Simulation summary

Task: estimate the r2SCAN+rVV10 result for the etch step (*Si)2SiF2 + F(g) → (*Si)SiF3 + *Si• (F• breaking the Si-Si back bond; once the site has reacted with 1 HF) on (111) surface of silicon with one H atop every top-layer Si atom (A = 1.15 nm² per surface cell) (remark: the path was followed in a higher electronic state).
Answer: length of the new Si-F bond in the product 1.59 Å

Task: estimate the r2SCAN+rVV10 result for the etch step (*O)3SiF + HF(g) + NH3(g) → (*O)2SiF2 + *OH + NH3(g) (HF breaking the Si-O back bond, with NH3 as the proton's relay) on α-cristobalite SiO$_2$(101) surface with a coverage of 4.9 F/nm² (1.63 nm² slab model).
Answer: length of the new Si-F bond in the product 1.58 Å and length of the new O-H bond in the product 0.97 Å